Simulation summary

GeO2 (#87) by AM05 → orientationally averaged effective hole mass (harmonic average) 4.342 m₀
CsZnP (#187), uniaxial strain ∥ [1-100]: -1.6% by PBEsol+D3(BJ) → orientationally averaged effective hole mass (harmonic average) 0.264 m₀, strain energy per atom 2.062 meV atom⁻¹, axial stress under uniaxial loading (tensile positive) -1.563 GPa
MgTiO3 (#63), fixed MgSiO3 cell by WC → orientationally averaged effective hole mass (harmonic average) 0.732 m₀
Al5GaP5As (Pmm2) by LDA → orientationally averaged effective hole mass (harmonic average) 0.316 m₀
SbAlBr6 (#12) by vdW-DF-C09 (remark: doubtful) → orientationally averaged effective hole mass (harmonic average) 2.002 m₀
CSe2 (P42/mnm) by r2SCAN+D3(BJ) (remark: doubtful) → orientationally averaged effective hole mass (harmonic average) 1.123 m₀
BaTiO3 (#38), under +3% shear between [010] and [100] by vdW-DF-C09 (remark: doubtful) → orientationally averaged effective hole mass (harmonic average) 1.140 m₀
K2TlNbO4 (#121) by MS-PBEl (remark: doubtful) → orientationally averaged effective hole mass (harmonic average) 1.651 m₀
MgHg2Zn3Te6 (#25), P = 3 GPa by HLE17 → orientationally averaged effective hole mass (harmonic average) 0.277 m₀
Fe4Sb4Se3S (#1), P = 5 GPa by r2SCAN (remark: doubtful) → orientationally averaged effective hole mass (harmonic average) 0.924 m₀
Sc3Al2N5 (I-4m2) by r2SCAN+rVV10 → orientationally averaged effective hole mass (harmonic average) 1.838 m₀
monoclinic SrBiO3 by r2SCAN-L (remark: doubtful) → orientationally averaged effective hole mass (harmonic average) 1.022 m₀
Cd2Mg4S5Se (#156) by r2SCAN → orientationally averaged effective hole mass (harmonic average) 0.507 m₀
CdSiP2 (I-42d), -2.4% uniaxial strain along [110], other dimensions held by r2SCAN → orientationally averaged effective hole mass (harmonic average) 0.303 m₀, strain energy per atom 5.800 meV atom⁻¹, axial stress under uniaxial loading (tensile positive) -3.720 GPa; vs measured: unstrained CdSiP2 (chalcopyrite, I-42d): hole mass 0.7 m_e
ScGe2SbTe5 (#156), P = 1 GPa by TASK → orientationally averaged effective hole mass (harmonic average) 0.057 m₀
MoSe2 (P-6m2), at 1 GPa by LDA → orientationally averaged effective hole mass (harmonic average) 1.192 m₀; vs measured: MoSe2 (phase not stated): hole mass 0.75 m_e (monolayer, spin-resolved, heavier of two spin-split valence bands)